{"formula": "a 5-atom Ni cluster on TiN(111), with a full layer of O in the places of the next N", "case": "lowest flat-lying form", "xc": "r2SCAN+rVV10", "remark": "an idealized termination", "minimum intra-cluster Ni-Ni bond length [angstrom]": 2.25, "shortest interatomic distance to O in the surface [angstrom]": 1.88, "Σq_Bader over the cluster atoms [e]": 1.75, "net spin magnetisation of the cluster by Hirshfeld partitioning [Bohr magnetons]": 6.0, "E_adh (vs. isolated cluster at its as-adsorbed geometry, positive if bound) [eV]": 5.44}